Calculated properties

1. ZrWCo4Ga2 (R-3m): r²SCAN D_calc 10.27 g/cm3, decomposition energy ΔE_d (compound minus competing phases) 12 meV/atom, cohesion energy 5.05 eV atom⁻¹, electronic DOS g(E_F) 0.20 per eV per atom
2. Rb2HfIrO6 (Fm-3m): r²SCAN D_calc 8.02 g/cm3, cohesion energy 5.20 eV atom⁻¹, electronic DOS g(E_F) 0.105 per eV per atom
3. Cs3SbS2F4 (Cm): r2SCAN+rVV10 D_calc 3.99 g/cm3, cohesion energy 3.62 eV atom⁻¹
4. ScCr2ZrF12 (P1): r2SCAN+U D_calc 3.38 g/cm3, decomposition energy ΔE_d (compound minus competing phases) 43 meV/atom
5. NaHfTaWO8 (I-4): r²SCAN D_calc 8.33 g/cm3, decomposition energy ΔE_d (compound minus competing phases) 71 meV/atom, cohesion energy 6.70 eV atom⁻¹
6. Li2MnOF3 (C2/m): r2SCAN+U D_calc 3.29 g/cm3, decomposition energy ΔE_d (compound minus competing phases) 46 meV/atom
7. Cu2B2S3 (R-3c): GGA-PBE D_calc 4.46 g/cm3, decomposition energy ΔE_d (compound minus competing phases) 303 meV/atom, cohesion energy 4.11 eV atom⁻¹
8. CaGa2As2 (R-3m): r²SCAN D_calc 4.77 g/cm3, decomposition energy ΔE_d (compound minus competing phases) -25 meV/atom, cohesion energy 3.48 eV atom⁻¹ [observed: CaGa2As2 (trigonal): density 4.793 g/cm³ (200 K, calculated from X-ray cell)]
9. Th3C16 (C2), no spin: r2SCAN+rVV10 D_calc 6.76 g/cm3, cohesion energy 7.63 eV atom⁻¹, electronic DOS g(E_F) 0.276 per eV per atom
10. Na2RuTaO6 (P21/c): r²SCAN D_calc 6.30 g/cm3, decomposition energy ΔE_d (compound minus competing phases) 20 meV/atom, cohesion energy 5.47 eV atom⁻¹
11. ordered PbTe0.5Se0.5 (R-3m): r2SCAN+rVV10 D_calc 8.17 g/cm3, decomposition energy ΔE_d (compound minus competing phases) 8 meV/atom, cohesion energy 3.40 eV atom⁻¹
12. C20Sb3O2F5 (P-1): r2SCAN+rVV10 D_calc 3.44 g/cm3, decomposition energy ΔE_d (compound minus competing phases) 25 meV/atom, cohesion energy 6.46 eV atom⁻¹, electronic DOS g(E_F) 0.00 per eV per atom
13. FeAuF6 (Fm-3m): r2SCAN+U D_calc 4.73 g/cm3, decomposition energy ΔE_d (compound minus competing phases) 113 meV/atom
14. NbO2F (Amm2): r2SCAN+rVV10 D_calc 3.89 g/cm3, cohesion energy 6.31 eV atom⁻¹ [observed: NbO2F (cubic, Pm-3m): density 4 g/cm³ (298 K)]
15. sphalerite (ZnS): GGA-PBE D_calc 4.01 g/cm3, decomposition energy ΔE_d (compound minus competing phases) -543 meV/atom, cohesion energy 2.91 eV atom⁻¹ [observed: density 4.09 g/cm³ (α, cubic, 293 K), cohesive energy 609 kJ/mol (zinc blende)]
16. NbMoH2 (P-6m2): r²SCAN D_calc 8.45 g/cm3, decomposition energy ΔE_d (compound minus competing phases) 170 meV/atom, cohesion energy 4.22 eV atom⁻¹, electronic DOS g(E_F) 0.55 per eV per atom
17. anti-Ruddlesden-Popper Sr4Sb2O (I4/mmm): GGA-PBE D_calc 4.67 g/cm3, decomposition energy ΔE_d (compound minus competing phases) -71 meV/atom, cohesion energy 3.72 eV atom⁻¹
18. Hf3GeO8 (P2): GGA-PBE D_calc 8.69 g/cm3, decomposition energy ΔE_d (compound minus competing phases) 54 meV/atom, cohesion energy 6.94 eV atom⁻¹
19. ordered Mg0.75Zn0.25Pt (P4/mmm): GGA-PBEsol D_calc 12.76 g/cm3, electronic DOS g(E_F) 0.25 per eV per atom
20. Mg15Ni2 (I4/mmm): r²SCAN D_calc 2.27 g/cm3, cohesion energy 2.08 eV atom⁻¹, electronic DOS g(E_F) 0.339 per eV per atom
21. Fe3Co2Ga (P-3m1): r²SCAN D_calc 8.47 g/cm3, decomposition energy ΔE_d (compound minus competing phases) 31 meV/atom, cohesion energy 4.55 eV atom⁻¹, electronic DOS g(E_F) 0.49 per eV per atom
22. Ra2Ba3Br10 (Immm): r2SCAN+rVV10 D_calc 4.77 g/cm3, decomposition energy ΔE_d (compound minus competing phases) 27 meV/atom, cohesion energy 4.17 eV atom⁻¹
23. Sr2Co2O5 (Ima2): r2SCAN+U D_calc 5.24 g/cm3, electronic DOS g(E_F) 0.31 per eV per atom
24. Cs2PtHg (Cmcm): r²SCAN D_calc 6.85 g/cm3, decomposition energy ΔE_d (compound minus competing phases) 91 meV/atom, cohesion energy 2.04 eV atom⁻¹, electronic DOS g(E_F) 0.16 per eV per atom